compound  space group  case  method  net spin moment [μ_B/atom]
AuCo7  Fm-3m, no. 225  in the unit cell of Co7Cu  BEEF-vdW  1.42